First-principles data

compound & system & method & remark & ¹⁷O quadrupole coupling constant (C_Q) [MHz] \\
\hline
glassy InGaZnO4 & O atom (bonded to 2 In and 1 Zn; 3.47 Å from the defect) at an O vacancy (charge +2; the missing O was bonded to 1 In, 1 Ga and 1 Zn; nearest metals In at 2.1 Å, Ga at 2.3 Å, Zn at 2.4 Å, In at 3.0 Å and In at 3.4 Å) & HSE06 on r2SCAN geometries & such values missed their lab check; a learned potential made the glass & 3.46 \\